Simulation summary

| compound | symmetry | theory | remark | maximum zone-center phonon frequency (no LO-TO splitting) [cm⁻¹] |
|---|---|---|---|---|
| orthorhombic intermetallic Rb₂AuBi | Cmcm | r²SCAN | without LO-TO splitting | 148 |